| crystal | space group | functional | remark | mean electron effective mass [m_e] |
|---|---|---|---|---|
| Mg₂BeHgTe₄ | P-42m | r2SCAN+D3(BJ) | doubtful | 0.16 |
| RbZnBiF6 | P312 | PBEsol | - | 1.10 |
| MgZn₄O₅ | I-4m2 | MS-PBEl | - | 0.20 |
| Al₃Ga₂Sb₂As₃ | Cm | PBEsol | - | 0.25 |
| Ge2Zn3O5 | Cm | BEEF-vdW | - | 0.75 |
| Ba₂C₂Te | C2/m | HSE06 | - | 0.47 |
| Sc₂In₃GaN₆ | C2/m | PBEsol | - | 0.19 |
| Al₄Si₄AsP₃ | Cm | rev-vdW-DF2 | doubtful | 0.36 |